According to r2SCAN+U, Ca₂Cu₆Pt₇AuO₂₄ (P1̄) (remark: the magnetic order is undecided) has a net spin moment of 0.00 μB per atom. According to r2SCAN meta-GGA, molybdenum trioxide (P2₁3) has a net spin moment of 0.00 μB per atom. At the r2SCAN+rVV10 level, Na2Mg7Sn2As8 (P-4m2) shows a net spin moment of 0.00 μB per atom. At the r2SCAN meta-GGA level, LaAgOSe (P4/nmm) shows a net spin moment of 0.00 μB per atom. According to r2SCAN meta-GGA, AlTiAsO₆ (P321) has a net spin moment of 0.00 μB per atom. At the HSE06 hybrid DFT level, CsSc3Ta2W2O16 (C2/c) shows a net spin moment of 0.00 μB per atom. According to r2SCAN meta-GGA, Chevrel phase CdMo₆S₈ has a net spin moment of 0.00 μB per atom. At the GGA-PBEsol level, Pt₂PbSb (Pmmn) shows a net spin moment of 0.00 μB per atom. According to r2SCAN+rVV10, YScRh₂Te₂ (I4̄2d) has a net spin moment of 0.00 μB per atom. According to r2SCAN+rVV10, Sc3TaC3 (P21/m) has a net spin moment of 0.00 μB per atom. At the r2SCAN meta-GGA level, CsLiMg₂O₃ (Ama2) shows a net spin moment of 0.00 μB per atom. According to r2SCAN+rVV10, Co4Zn3Ga7 (P63/mmc) (remark: the magnetic order is undecided) has a net spin moment of 0.00 μB per atom. According to r2SCAN+U, Ni₇Sc₂O₁₀ (P1̄) has a net spin moment of 0.00 μB per atom. At the r2SCAN meta-GGA level, SrIrO₄ (Pnma) shows a net spin moment of 0.00 μB per atom. According to r2SCAN+rVV10, Na₂₆Li₂Mg₂₄RhBi₂₅ (P2) (remark: the magnetic order is undecided) has a net spin moment of 0.01 μB per atom. At the r2SCAN meta-GGA level, Sc4Ni5Si (P4/m) shows a net spin moment of 0.00 μB per atom.